Computed values

At the r2SCAN+rVV10 shifted to the HSE06 gap level, SnNa<sub>2</sub>Se<sub>3</sub> [P2<sub>1</sub>/c] shows a n<sub>∞</sub> of 2.34, an electronic dielectric constant of 5.48, a RI at 589 nm of 2.57, a long-wavelength birefringence of 0.111, an optical birefringence at 589 nm of 0.114 and a photon energy at which the direct absorption coefficient reaches 1 μm⁻¹ of 2.39 eV.
At the r2SCAN+U shifted to the HSE06 gap level, CrMnBi<sub>2</sub>O<sub>6</sub> [P1] shows a n<sub>∞</sub> of 2.46, an electronic dielectric constant of 6.06, a RI at 589 nm of 2.63, a long-wavelength birefringence of 0.189, an optical birefringence at 589 nm of 0.290 and a photon energy at which the direct absorption coefficient reaches 1 μm⁻¹ of 2.40 eV.
At the r2SCAN+rVV10 shifted to the HSE06 gap level, CrAt<sub>2</sub> [C2/m] shows a n<sub>∞</sub> of 2.40, an electronic dielectric constant of 5.75, a RI at 589 nm of 3.16, a long-wavelength birefringence of 0.135, an optical birefringence at 589 nm of 1.023 and a photon energy at which the direct absorption coefficient reaches 1 μm⁻¹ of 2.09 eV.
According to r2SCAN shifted to the HSE06 gap, KBrF<sub>2</sub> [R-3m] has a n<sub>∞</sub> of 1.53, an electronic dielectric constant of 2.33, a RI at 589 nm of 1.54, a long-wavelength birefringence of 0.339, an optical birefringence at 589 nm of 0.366 and an Abbe coefficient of 40.